Simulation summary

DFT (r2SCAN) run on SrNiSi (strontium nickel silicide) (P4/nmm), +0.5% (001) biaxial strain finished: min. optical phonon freq. at Γ (imag. as negative) = 82.81 1/cm
MACE-MPA-0 (machine-learned potential) run on K3Ta2PO9 (P-3m1) finished: min. optical phonon freq. at Γ (imag. as negative) = 118.9 1/cm
hybrid DFT (HSE06) run on cubic perovskite BaMoO3 (Pm-3m), uniaxial strain ∥ [111]: -1% finished: min. optical phonon freq. at Γ (imag. as negative) = 142.2 1/cm
DFT (r2SCAN) run on CsClF6 (R-3), +1.6% biaxial strain in the (0001) plane, other dimensions held finished: min. optical phonon freq. at Γ (imag. as negative) = 51.61 1/cm, average ε∞ = 2.365, polarization-averaged long-wavelength refractive index = 1.538, optical anisotropy Δn (ne − no) = 0.021
DFT (r2SCAN) run on ordered Cs0.5Na0.5Br (R-3m), external pressure of 3 GPa finished: min. optical phonon freq. at Γ (imag. as negative) = 76.05 1/cm, average ε∞ = 2.870, polarization-averaged long-wavelength refractive index = 1.694, optical anisotropy Δn (ne − no) = 0.042
DFT (r2SCAN) run on MgAgI3 (R-3) finished: min. optical phonon freq. at Γ (imag. as negative) = 25.70 1/cm, average ε∞ = 4.201, polarization-averaged long-wavelength refractive index = 2.050, optical anisotropy Δn (ne − no) = -0.230
DFT (r2SCAN) run on Ga4NP2As (R3m) finished: min. optical phonon freq. at Γ (imag. as negative) = 60.22 1/cm
hybrid DFT (HSE06) run on Ti-Ir-Rh-Sn compound TiIrRhSn (I-4m2) (remark: doubtful: differences from other cells or methods may come from unequal k-meshes, smearings or other settings) finished: min. optical phonon freq. at Γ (imag. as negative) = 119.3 1/cm
DFT (PBEsol) run on ordered AlAs0.8Sb0.2 (I-4), uniaxial strain ∥ [001]: +0.8% finished: min. optical phonon freq. at Γ (imag. as negative) = 94.69 1/cm, orientation-averaged phonon thermal conductivity at room temperature = 35.80 W/m-K, κ_lat ⊥ c at room temperature = 36.04 W/m-K, c-axis κ_lat at room temperature = 35.31 W/m-K, lattice thermal conductivity (κxx + κyy + κzz)/3 at room temperature with one isotope per element = 36.11 W/m-K
PET-OMat-S (machine-learned potential) run on Mg-Y-Ir-Ga compound MgYIr2Ga2 (P-3m1) finished: min. optical phonon freq. at Γ (imag. as negative) = 45.56 1/cm
DFT (r2SCAN) run on TlCdRhCl6 (P312), +0.5% biaxial strain in the (10-10) plane finished: min. optical phonon freq. at Γ (imag. as negative) = 31.51 1/cm
PET-OMAD-S (machine-learned potential) run on Lu2S2Te (Immm) finished: min. optical phonon freq. at Γ (imag. as negative) = 32.18 1/cm, orientation-averaged phonon thermal conductivity at room temperature = 1.776 W/m-K, lattice thermal conductivity (κxx + κyy + κzz)/3 at room temperature with one isotope per element = 1.784 W/m-K